First-principles data

Crystal, Method, Shortest bond from adsorbate Rh to surface Rh [Å], Shortest bond from adsorbate C to surface Rh [Å], Shortest bond from adsorbate H to surface Rh [Å], Longest C-C bond length within the adsorbate [Å], Longest Rh-C bond length within the adsorbate [Å], C-H bond length within the adsorbate [Å]
Rh(cyclo[CCH2CH2CHCHCH2CH2CH])(EtCp) adsorbed on Rh(211), rev-vdW-DF2, 2.59, 2.04, 1.92, 1.54, 2.27, 1.15